First-principles data

[r2SCAN] Au (gold) [Fm-3m], [100] tensile deformation with full transverse and shear relaxation (remark: past the first instability in r2SCAN): shortest Au–Au bond length at peak stress among bonds present in the unstrained crystal = 2.7 angstrom, longest Au–Au bond length at peak stress (bonds as defined in the unstrained crystal) = 3.33 angstrom